With rev-vdW-DF2 with spin-orbit coupling, we obtain for AcBbA BcCaB-stacked bilayer In2S3 (α-In2Se3 structure) with the tetrahedral sides facing each other (under a vertical pressure of 4 GPa, sites lettered from the bottom, anions in capitals) (remark: not checked against measurements; a layer's own planes slip at some shifts, so it may keep its form only by symmetry) an interlayer electrostatic potential difference (top minus bottom, averaged over each layer's atoms) of 25.4 mV. With rev-vdW-DF2 with spin-orbit coupling, we obtain for an antiparallel bilayer of CdI2-type PbCl2 in AbC AcB stacking (sites lettered from the bottom, anions in capitals) (remark: not checked against measurements) an interlayer electrostatic potential difference (top minus bottom, averaged over each layer's atoms) of -78.6 mV.